Computed values

PBEsol gives a wurtzite CdS(10$\bar{1}$0) slab (thickness t = 14.6 Å) an electron affinity χ of 4.7 eV. When CdS (wurtzite, P63mc) is measured, the electron affinity is 4.73 eV.
PBEsol gives TiGeO$_4$ [P2$_1$/c, No. 14] a shortest nearest-neighbor distance of 1.882 Å.
PBE gives ZnCd3O4 [Pm-3m] a max. Γ phonon freq. (computed cell) of 400.8 cm-1.
PBEsol gives a Si$_{\mathrm{Ga}}$ center (next to 3 As and 1 Sb) in ordered GaAs$_{0.5}$Sb$_{0.5}$ [R3m, No. 160] (25% Si doping) a cell length a of 4.230 Å, a cell parameter along the c axis of 39.42 Å, an average distance from the dopant site to its 4 nearest neighbors of 2.510 Å and a change in average atomic volume of -0.599 %.
PBEsol predicts that a S$_{\mathrm{F}}$ center in cubic CaF$_2$ (1 out of 16) has an average distance from the dopant site to its 4 nearest neighbors of 2.565 Å and a change in average atomic volume of 6.670 %.
PBEsol predicts that a (111)-oriented film of Zr$_3$Cd (about 8 Å thick, with aluminum in place of the outermost cadmium) has a work function φ of 4.0 eV.
PBEsol predicts that a Gd$_2$O$_3$(0001) slab [R$\bar{3}$c, No. 167] (thickness t = 7.5 Å) has a mean NN distance of 2.182 Å, a height difference between the highest and lowest nuclei in the film of 6.117 Å and a shortest nearest-neighbor distance of 2.089 Å.
PBEsol gives an ordered Sc$_{0.8}$In$_{0.2}$N(100) slab [C2/m, No. 12] (thickness t = 18.4 Å) a work function φ of 3.4 eV.
MACE-MPA-0 (machine-learned potential) predicts that a neutral V$_{\mathrm{Zr}}$ center in ZrTi$_2$N$_3$ [P$\bar{3}$m1, No. 164] (24 atoms per supercell, pure elements as reference) has a formation energy E$_f$ of 2.9 eV.
PBE0 gives InGaAlP$_3$ [P3m1, No. 156] a computed widest DOS gap near the Fermi level E$_F$ of 2.575 eV and a computed ε(lowest unoccupied) − ε(highest occupied) of 2.575 eV.
r2SCAN+D3(BJ) gives In3AlP4 [I-42m] (remark: doubtful: it includes the strain energy of another functional's geometry) an E$_{form}$ of -0.5 eV per atom.
r2SCAN predicts that ordered Ga$_{0.375}$Al$_{0.625}$As [Cm, No. 8] has a CBM effective mass of 0.12 m_e.